Calculated properties

r2SCAN+rVV10//rev-vdW-DF2 gives the reaction 5/8 Mo3Si(s) + SiH2Cl2(g) → 3/8 Mo5Si3(s) + 1/2 SiCl4(g) + H2(g) (remark: not checked against measurements) an electronic reaction energy of -0.47 eV, a reaction free energy with each gas at 1 bar (200 °C) of -0.66 eV, a reaction free energy with each gas at 1 bar (300 °C) of -0.69 eV and a reaction free energy with each gas at 1 bar (400 °C) of -0.73 eV.

HSE06 + transition-state theory with a kT/h prefactor gives regular Ga-O bond near the a-HfO2/a-InGa3Zn2O8 interface (1.6 Å into the amorphous InGa3Zn2O8 from interface 2, total charge 0, reaction: Ga-O + H2O → Ga-OH + H-O) (remark: one path at one site in one model; not checked against measurements) a log10 of the zero-point-corrected forward rate per second (at 125 °C) of -15.1, a log10 of the zero-point-corrected forward rate per second (at 400 °C) of -3.4, a log10 of the zero-point-corrected reverse rate per second (at 125 °C) of -13.0 and a log10 of the zero-point-corrected reverse rate per second (at 400 °C) of -2.2.

HSE06 on r2SCAN geometries gives interstitial Tl in organosilicate glass (SiCOH) with a CH3/Si ratio of 2/3 (charge state q = +1, arithmetic mean over cells) (remark: not checked against measurements; the glass is a bond-switching model) a barrier to migrate 10 Å from its lowest site of 0.78 eV.

r2SCAN-D4//ωB97X-D3(BJ) gives the unimolecular gas-phase decomposition of CrO2(OH) to CrO2 + OH (remark: not checked against measurements; the double hybrid and the other functionals disagree) a bond dissociation energy at 0 K of 4.38 eV.

CCSD(T)//ωB97X-D3(BJ) gives NiCl⁻ formation by electron attachment to gas-phase NiCl2 with loss of a neutral chlorine atom (remark: not checked against measurements; a ground state's spin is unsure) a thermochemical threshold energy at 0 K of 2.52 eV.

rev-vdW-DF2 gives the reaction cyclo[CCCHCH(O)CHCH]* → cyclo[CCCCHCH(O)CH]* + H* on Mo(110) (remark: not checked against measurements) a reaction energy (each species adsorbed separately) of 0.26 eV.

rev-vdW-DF2 on r2SCAN+rVV10 geometries gives one triplet O2 molecule in borophosphosilicate glass with a 3:2:14 molar ratio of boron to phosphorus to silicon (model composition Si28B6P4O75) (lowest-energy site in one cell, centered 2.84 Å from the nearest atom of the pristine glass, shortest O–O contact 2.87 Å) (remark: not checked against measurements; the glass is a bond-switching model; the search can miss sites where the gas takes an electron or reacts) a solution energy (from the free gas, negative if bound) of -0.20 eV.

binary-encounter-Bethe (BEB) theory on Hartree-Fock orbitals with an ωB97M-V threshold predicts that gaseous CH2=CHCN (name: acrylonitrile) (remark: not checked against measurements) has a total electron-impact ionization cross section at 100 eV of 7.19 Å², a total electron-impact ionization cross section at 200 eV of 5.85 Å², a total electron-impact ionization cross section at 500 eV of 3.50 Å² and a total electron-impact ionization cross section at 1000 eV of 2.14 Å².